First-principles data

Q: What does AM05 give for Ti substituting for W (site 3 of 5) in V2W5C2N5 in P3m1 (20% Ti)?
A: The density of states within about 0.4 eV of the Fermi energy is 0.440 states/eV per atom.

Q: What does r2SCAN+rVV10 give for Si substituting for In in Ge2BiInTe5 in P3m1 (1 in 4)?
A: The density of states within about 0.4 eV of the Fermi energy is 0.221 states/eV per atom.

Task: estimate the r2SCAN+D3(BJ) result for an antimony-on-tellurium substitution (site 2 of 2) in Pt$_2$SSe$_2$Te in Cm (with 16.7% antimony).
Answer: density of states within about 0.4 eV of the Fermi energy 0.188 states/eV per atom

Task: estimate the GGA-PBEsol result for TiNi$_2$Al$_5$ in I4/mmm.
Answer: density of states within about 0.4 eV of the Fermi energy 0.338 states/eV per atom

Q: What does GGA-PBEsol give for a neutral selenium-on-sulfur antisite defect in Y$_6$PSe$_3$S$_2$ in C2/m (36 atoms per supercell)?
A: The density of states within about 0.4 eV of the Fermi energy is 0.385 states/eV per atom.

Task: estimate the r²SCAN result for a manganese-on-aluminum substitution (site 2 of 2) in D022 VAl$_3$ in I4/mmm (sublattice concentration 1/27).
Answer: density of states within about 0.4 eV of the Fermi energy 0.305 states/eV per atom, spin polarization around the Fermi energy 15.80 %, net μ$_{spin}$ per cell 3.777 μB and maximum atom-resolved spin moment 3.622 μB

Task: estimate the HSE06 result for Au6AgSn5 in Pm (remark: doubtful: the cells may differ in a second way, such as a distortion that only some of them made, so their differences needn't come from the stated change).
Answer: density of states within about 0.4 eV of the Fermi energy 0.289 states/eV per atom

Q: What does r²SCAN give for In substituting for Mg in Mg2Pt9Ag in P4/mmm (1 in 8)?
A: The density of states within about 0.4 eV of the Fermi energy is 0.736 states/eV per atom.